[DFT-PBE] LiBiS2 (R-3m): lattice parameter a = 3.980 angstrom, unit cell dimension c = 19.03 angstrom, calculated density = 5.342 g/cm3, mean nearest-neighbour (NN) spacing = 2.769 angstrom, mean separation ⟨d⟩ between lithium and its 6 closest neighbors = 2.746 angstrom
[DFT-PBE] MoRu3 (Fm-3m): V/N = 14.7 Å³/atom
[DFT-PBE] FeSi-type PtAl (0 0 1), 4.9 Å thin film: near-Fermi-level density of states (DOS, window half-width ≈ 0.2 eV) = 0.530 states/eV per atom
[DFT-PBE] Mg3ZnO4 (P-42m), neutral vacant zinc site, referenced to the elemental phases, 32 atoms per supercell, biaxial ε∥ = -1% in (001): E_form = 5.99 eV